{"compound": "rhombohedral Hf4C3N", "space_group": "R-3m, rhombohedral", "system": "partner: sapphire(0001), face: (0 1 8)", "method": "a learned potential, on a structure that it relaxed and DFT didn't", "Wad on sapphire(0001) (relaxed and evaluated with an ML potential, no DFT relaxation) [J m-2]": 1.23}
{"compound": "trigonal Ti6N", "space_group": "P-31m, trigonal", "system": "partner: sapphire(0001)", "method": "a learned potential, on a structure that it relaxed and DFT didn't", "Wad on sapphire(0001) (relaxed and evaluated with an ML potential, no DFT relaxation) [J m-2]": 1.96}